Compound; Case; Method; Bader charge of the reacting W atom at the transition state [e]; Bader charge of the reacting C atom at the transition state [e]; Bader charge of the reacting H atom at the transition state [e]
bare W(110); "reaction Hf(NMe2)4 → C8H23HfN4* + H* (by C-H scission; Hf(NMe2)4 = tetrakis(dimethylamido)hafnium) at a full inhibitor layer of C6H6 (bound by C6H6 → C6H5* + ½ H2; 2.7 per nm²), less one molecule per cell,, 1.48 nm² cell"; r²SCAN+rVV10; 0.19; 0.11; -0.10